Q: What does HSE06 give for NaYBe4N4 (No. 140)?
A: The calculated electronic band gap is 3.4 eV.

Q: What does PBE give for cubic CABB?
A: The net magnetization is 0.0 μB per atom.